{"formula": "the reaction N2H4* → 2 NH2* on Rh(211) precovered with 5.6 Cl per nm²", "case": "1.07 nm² cell", "xc": "rev-vdW-DF2", "remark": "this method missed its lab check on clean surfaces' barriers; any barrier to entering the layer is left out", "transition-state energy relative to the gas-phase reactant [eV]": -1.04}
{"formula": "decomposition of BH₃* to BH₂* + H* over Mo(110) in the presence of coadsorbed cyclopentadienyl (Cp) at 2.3 nm⁻²", "case": "slab cell with a surface area of 1.75 nm²", "xc": "rev-vdW-DF2", "remark": "this method missed its lab check on clean surfaces' barriers; the barrier may be too high, as the path starts above the reactants' lowest state; any barrier to entering the layer is left out", "transition-state energy relative to the gas-phase reactant [eV]": -2.63}